DFT-r2SCAN run on InGe (P1̄) finished: calculated density = 6.11 g/cm3, E_coh = 3.12 eV/atom, electronic DOS g(EF) = 0.28 per eV per atom
r2SCAN+rVV10 run on NiFe₂Se₃ (Pmmn) finished: calculated density = 5.71 g/cm3, formation energy ΔEcp relative to the most competing phases = 19 meV atom⁻¹, E_coh = 4.15 eV/atom, electronic DOS g(EF) = 0.62 per eV per atom
r2SCAN+rVV10 run on Fr₂SbH (I4mm) finished: calculated density = 4.84 g/cm3
DFT-r2SCAN run on Ca2YP (P4/nmm) finished: calculated density = 2.50 g/cm3, formation energy ΔEcp relative to the most competing phases = 4 meV atom⁻¹, E_coh = 3.85 eV/atom, electronic DOS g(EF) = 0.63 per eV per atom